{"formula": "BaAl2Si2", "sg": "No. 62", "xc": "r2SCAN+rVV10", "net spin moment [Bohr magnetons per atom]": 0.0}
{"formula": "Sr2LaO3", "sg": "No. 71", "xc": "r2SCAN, from the optical spectrum", "intraband plasma energy ħω_p [eV]": 4.22}
{"formula": "Pb2HfSe4", "sg": "No. 55", "case": "(1 1 0)-oriented surface", "xc": "r2SCAN+rVV10", "E_surf [J m⁻²]": 0.3}
{"formula": "Tl3InTe4", "sg": "No. 121", "case": "temperature: 300", "xc": "r2SCAN+rVV10", "κL along c at room temperature (r2SCAN-BTE) [W/mK]": 0.64}